{"compound": "bare In0.5Ga0.5As(110)", "system": "Cl atom (bonded to As of the surface) of reacted Cl2 (split into Cl (on In) and Cl (on As)), coverage 0.69 per nm²", "method": "HSE06 ΔSCF on r²SCAN+rVV10 geometries", "remark": "its lab check passed, but had no case like this; the alloy is an ordered stand-in; other products may be lower", "BE(Cl 2p3/2) relative to E_vac of the surface prior to adsorption (single-line experimental calibration) [eV]": 203.54}
{"compound": "alpha-aluminum oxide", "system": "hafnium-on-aluminum substitution complexed with a carbon-on-oxygen substitution, charge 0, C1 symmetry, local vibrational mode: the only one", "method": "r2SCAN meta-GGA", "remark": "its lab check passed, but had no case like this", "harmonic vibrational frequency shift on substituting ¹³C for the defect's ¹²C [cm-1]": -27.7}
{"compound": "bare monoclinic HfO2(001)", "system": "surface Hf atom (bonded to 6 O, and to Co of the adsorbate; 1.1 Å below the adsorbate-free surface's top heavy atom) beside intact adsorbed CoCp(CO)2, coverage 0.95 per nm²", "method": "r²SCAN+rVV10", "remark": "the surface is metastable, as it has a lower form; a bond of the surface opens", "shortest Hf–O bond length [Å]": 1.97, "d_max(Hf–O) [Å]": 2.39, "substrate–adsorbate bond distance d(Hf–Co) [Å]": 2.91}
{"compound": "4H-silicon carbide", "system": "titanium-on-silicon substitution complexed with silicon on the carbon site, 4H polytype, charge +1, spin 1/2, on the quasi-cubic site of C and the quasi-cubic site of Si, about C3v symmetry, nucleus: C with 3 Si at 1.86 to 1.90 Å and 1 Ti at 1.97 Å, 3.02 Å from the atom with the most spin, mean of 3 alike", "method": "HSE06 hybrid DFT", "¹³C hyperfine tensor eigenvalue with the smallest absolute value [MHz]": 1.46, "¹³C hyperfine principal value A_2 (intermediate in magnitude) [MHz]": 1.61, "largest-magnitude principal value of the ¹³C hyperfine tensor [MHz]": 15.1, "core spin-polarisation contribution to the ¹³C Fermi contact term [MHz]": -4.00}
{"compound": "gaseous PhCOOH", "system": "name: benzoic acid", "method": "binary-encounter-Bethe (BEB) theory on G0W0 levels//ωB97X-D3(BJ)", "remark": "not checked against measurements", "total ionization cross section at an incident electron energy of 10 eV [Å²]": 0.108, "total ionization cross section at an incident electron energy of 12 eV [Å²]": 0.788, "total ionization cross section at an incident electron energy of 15 eV [Å²]": 2.45, "total ionization cross section at an incident electron energy of 20 eV [Å²]": 6.14, "total ionization cross section at an incident electron energy of 30 eV [Å²]": 12.0, "total ionization cross section at an incident electron energy of 50 eV [Å²]": 17.1}
{"compound": "clean m-ZrO₂(1̄11)", "system": "Si atom (in CH3Cl2Si; bonded to C and 2 Cl, and to O of the surface) of reacted SiMeCl3 (split into CH3Cl2Si (on O and Zr) and Cl (on Zr)), adsorption density 0.75 nm⁻²", "method": "r²SCAN on r²SCAN+rVV10 geometries", "remark": "other products may be lower", "Bader effective charge of silicon in the ground state [e]": 2.92, "final-state Bader charge of Si, including the core-hole charge [e]": 2.39, "screening electrons gained by the adsorbate with the core hole (Bader count, which overstates charge transfer)": 0.31}
{"compound": "amorphous Ga-Zn-O with Ga:Zn = 1:1", "system": "Ga atom (bonded to 4 O; 3.26 Å from the defect) at an O vacancy holding one H (charge -1; as H on metal; the missing O was bonded to 2 Ga and 1 Zn; nearest metals Zn at 1.7 Å, Ga at 1.7 Å, Ga at 2.1 Å, Zn at 3.4 Å and Ga at 3.5 Å)", "method": "r2SCAN meta-GGA", "remark": "such values missed their lab check; a learned potential made the glass; metals trap two of the electrons", "gallium-71 quadrupolar coupling C_Q [MHz]": -17.5, "η_Q": 0.10}
{"compound": "gas-phase oxidative-addition pathway from Pt(CH₂CHCH₂)₂ + N₂H₄ to Pt(CH₂CHCH₂)₂(NH₂)₂", "method": "PBE0-D3(BJ)//ωB97X-D3(BJ)", "remark": "the same calculation in ωB97M-V missed its lab check on activation energies; spin-contaminated", "activation enthalpy ΔH‡ at 298 K for the singlet pathway from isolated reactants [kJ/mol]": 211.4}
{"compound": "MoOCl₄ adsorbed on Si-terminated tetragonal MoSi₂(112) precovered with 6.5 CH₃ per nm²", "system": "surface cell area 1.24 nm²", "method": "RPBE//rev-vdW-DF2", "remark": "the same calculation in rev-vdW-DF2 missed its lab check on clean surfaces; the surface itself rearranges; the layer rearranges into a higher form than its reference, and a lower one may exist; an adsorbed state may be short-lived; the layer has a lower arrangement that the search missed; may include a further rebuilding of the surface", "adsorption energy (negative values indicate binding) [eV]": 1.66}
{"compound": "rutile TiO2", "space_group": "P42/mnm", "system": "Au on Ti's site, net spin 1 μB at charge 0 and 0 μB at charge -1, in a metastable form at charge 0 and -1", "method": "HISS", "remark": "one charge is never the lowest (negative U); depends on the cell's size; the host also self-traps holes; a lower state was found; such barriers missed their lab check, and real ones can be far lower", "hole capture barrier E_b (classical, CCD, initial charge state q = -1) [eV]": 0.12, "ΔE_b for h⁺ capture (Marcus), initial charge state -1 [eV]": 0.09}
{"compound": "initially bare GaN(10-10), after replacing 2 N by 3 O at 2.0 places per nm²", "system": "0.99 nm² surface cell", "method": "r²SCAN+rVV10", "remark": "from a provisional projection", "arithmetic mean of the O-Ga ICOHP over added O atoms bonded to 3 Ga [eV]": -5.50, "⟨ICOBI⟩(O–Ga), added O, CN_Ga = 3": 0.58}
{"compound": "bare β-Ga2O3(010)", "system": "reaction H2 → H* + H* (dissociative adsorption), 1.37 nm² cell", "method": "transition-state theory on ωB97M-V//r²SCAN+rVV10", "remark": "r2SCAN+rVV10 missed its lab check on barriers", "lg(r/s⁻¹) per free surface site, gas → TS, 1 Torr, 100 °C": 3.9, "lg(r/s⁻¹) per free surface site, gas → TS, 1 Torr, 200 °C": 3.7, "lg(r/s⁻¹) per free surface site, gas → TS, 1 Torr, 300 °C": 3.7, "lg(r/s⁻¹) per free surface site, gas → TS, 1 Torr, 400 °C": 3.6, "log10 of the rate constant in s⁻¹ from the adsorbed state at 100 °C": 10.2}